| Crystal | System | Method | ω_harm (96-site cell, 1 k-point) [cm⁻¹] |
|---|---|---|---|
| 4H-SiC | Sc-for-Si substitution adjacent to interstitial H (Sc(Si)–Hᵢ), 4H polytype, charge -2, Cs symmetry, local vibrational mode: the 3rd highest of 3 | HSE06 at r²SCAN's lattice | 1290 |